Simulation summary

With r2SCAN with HSE06 band edges, we obtain for a magnesium atom occupying an aluminum lattice site (Mg_{Al}) in ordered CuAlSe0.5S1.5 in C2 (growth conditions giving the lowest defect formation energy) a midgap formation energy of 0.02 eV.
With r2SCAN with HSE06 band edges, we obtain for hydrogen at an interstitial site (H_{i}) in ordered Sn0.5Ge0.5O2 in I41md (growth conditions giving the lowest defect formation energy) a midgap formation energy of -0.27 eV.
With r2SCAN with HSE06 band edges, we obtain for a fluorine atom occupying a sulfur lattice site (F_{S}) in cubic indium zinc sulfide (growth conditions giving the lowest defect formation energy) a midgap formation energy of -0.08 eV.
Calculations on interstitial H in Bi2TeO6 in P21/c (in equilibrium with the phases into which the crystal would decompose) with r2SCAN with HSE06 band edges (remark: further charges may be stable) yield a midgap formation energy of 1.08 eV.